DFT results

## C14 Laves phase LuOs<sub>2</sub>
r²SCAN results
remark: not checked against measurements
resistivity–mean free path product for transport along a, constant-λ approximation: 15.8 ×10⁻¹⁶ Ω m²
(ρ₀λ)_c, constant mean free path: 6.37 ×10⁻¹⁶ Ω m²
ρλ averaged over directions at constant λ: 10.6 ×10⁻¹⁶ Ω m²

## amorphous SiO2 with 4.1 OH per nm², reaction Mo(cht)(CO)3 → Mo(cht)(CO)2* + CO (Mo(cht)(CO)3 = tricarbonyl(cycloheptatriene)molybdenum) at a full inhibitor layer of acetic acid (bound by AcOH + OH* → C2H3O2* + H2O; 3.4 per nm²), 1.45 nm² cell
HSE06-D3(BJ)//r2SCAN+rVV10 results
remark: not checked against measurements; a spectator ligand has slipped on or left its metal; a structure isn't fully relaxed; from a constrained structure, not a true saddle; one patch of a glass that a learned potential made; the slab has a lower form
transition-state energy referenced to the reactants at infinite separation: 1.53 eV
activation barrier relative to the adsorbed state: 2.31 eV
E<sub>TS</sub>(inhibited) − E<sub>TS</sub>(uninhibited), each at its best site: 0.96 eV

## reaction Ni(tmeda)* + O* → Ni(CH3N(CH3)CH2CHN(CH3)CH3)* + OH* on Ni(111), tmeda: tetramethylethylenediamine
RPBE//rev-vdW-DF2 results
remark: this method puts whole depositions too far uphill
ΔE<sub>rxn</sub> (species adsorbed separately): 0.69 eV

## aqueous reaction with reactants H<sub>2</sub>O<sub>2</sub> and GeH(GeH<sub>3</sub>)<sub>3</sub> and products H<sub>2</sub>O and Ge(OH)(GeH<sub>3</sub>)<sub>3</sub>, solutes in molecular (undissociated) form, 1 M in pure water, implicit solvation only
ωB97M-V/SMD//B3LYP-D4 results
remark: checked against only a few measurements
ΔG of reaction (25 °C): -348.3 kJ mol⁻¹
electronic energy of reaction: -363.6 kJ mol⁻¹

## bare MgO(100), surface O atom (bonded to H and 5 Mg; donating 2 H bonds to O; 0.1 Å above the adsorbate-free surface's top heavy atom) beside reacted acetic acid (split into C2H3O2 (on Mg) and H (on O)), coverage 0.71 per nm²
PBEsol ΔSCF on r2SCAN+rVV10 geometries results
remark: other products may be lower
binding energy E<sub>b</sub> of the oxygen 1s level with respect to the vacuum level of the surface without adsorbates (calibrated to one measured line): 536.23 eV
O 1s BE shift from the substrate signal: 2.19 eV

## gaseous AlMe(CF3), name: methyl(trifluoromethyl)aluminium
PBE0-D3(BJ)//ωB97X-D3(BJ) results
remark: not checked against measurements
vertical ionization potential: 8.15 eV
adiabatic ionisation energy to the rearranged cation: 6.04 eV
E(neutral) − E(anion) with both at the neutral equilibrium geometry: 1.19 eV
electron affinity E(optimized neutral) − E(optimized anion): 1.57 eV
vertical detachment energy (VDE) of the anion: 1.91 eV

## B at the Σ7 (321)[-111] symmetric tilt grain boundary in bcc Mo, most stable site, one solute atom per 0.93 nm²
r²SCAN results
minimum B-Mo distance from the solute: 2.15 Å
Bader charge of the B solute: -1.05 e
site volume of the B solute from Voronoi tessellation: 11.7 Å3

## an isolated pair of neutral Te and Bi atoms, lowest electronic state found, head-on collision, by centre-of-mass energy
scalar-relativistic CCSD(T) results
remark: not checked against measurements; lacks spin-orbit coupling, which matters here
distance of closest approach at 1 eV: 2.094 Å
distance of closest approach at 3 eV: 2.031 Å
distance of closest approach at 10 eV: 1.862 Å
distance of closest approach at 30 eV: 1.617 Å
distance of closest approach at 100 eV: 1.318 Å

## gaseous InH(NMe3)⁺, doublet, cation of: hydrido(trimethylamine)indium
ωB97X-D3(BJ) results
energy of zero-point vibrations: 3.491 eV

## trinickel aluminide (Pm-3m), interstitial C (C<sub>i</sub>) diffusion, in 1 bar CH<sub>4</sub> + 1 bar H<sub>2</sub>, dilute limit assumed, compound phases excluded
r2SCAN + harmonic transition-state theory results
remark: not checked against measurements; run without spin, though r2SCAN would give the crystal moments
log10 P (permeability in atoms/m/s, T = 100 °C): -18.1

## the reaction 8 AlH3(N(CH3)3)(g) + RuCl2(CO)3(g) → RuAl6(s) + 2 AlCl(g) + 8 N(CH3)3(g) + 3 CO(g) + 12 H2(g)
ωB97M-V with measured sublimation enthalpies and rev-vdW-DF2's formation energy of the solid results
remark: this method missed its lab check
ΔH<sub>rxn</sub>(298 K): 0.42 eV

## *WCl<sub>5</sub> + *Al → *WCl<sub>4</sub> + *AlCl on W(110)
rev-vdW-DF2 results
remark: this method puts whole depositions too far uphill
ΔE<sub>rxn</sub> (species adsorbed separately): -0.71 eV